Compound & Space group & Functional & Remark & Highest optical phonon frequency at Γ [cm⁻¹] \\
\hline
Ta2MoN3 & Pmc21 & PBEsol & without LO-TO splitting & 706 \\
orthorhombic ZrSc2N3 & #71 & SevenNet-l3i5 (machine-learned potential) & without LO-TO splitting & 535 \\